Calculated properties

## gaseous BMe3(PMe3), name: trimethyl(trimethylphosphine)boron
ωB97X-D3(BJ) results
center–ligand internuclear distance R(B–C): 1.631 Å
r(B-P): 1.959 Å
carbon–boron–carbon angle: 113 degrees
carbon–boron–phosphorus angle: 106 degrees

## gaseous BMe2(SiMe3)⁻, doublet, anion of: dimethyl(trimethylsilyl)borane
ωB97X-D3(BJ) results
remark: more diffuse functions might bind the anion more; the ion is at best metastable
center–ligand internuclear distance R(B–C): 1.619 Å
r(B-Si): 1.962 Å
carbon–boron–carbon angle: 115 degrees
carbon–boron–silicon angle: 121 degrees

## saddle point for the gas-phase B(CH3)2(NH2) + NH3 → B(CH3)(NH2)2 + CH4 protonolysis reaction, singlet path
ωB97X-D3(BJ) results
length of the B-C bond being cleaved: 1.92 Å
Mayer bond order (MBO) of the B–C bond being broken: 0.67
length of the H-N bond being cleaved: 1.27 Å
Mayer bond order (MBO) of the H–N bond being broken: 0.43
B···N separation in the nascent bond: 1.60 Å
Mayer bond order of the forming B-N bond: 0.80